1. orthorhombic Sr2FeIr2 [No. 71], 193Ir nuclear gamma resonance (NGR) spectrum: r2SCAN δ(Ir) relative to metallic Ir 1.96 mm/s
2. orthorhombic Ca3IrAg2 [No. 65], 193Ir nuclear gamma resonance (NGR) spectrum: r2SCAN δ(Ir) relative to metallic Ir 1.67 mm/s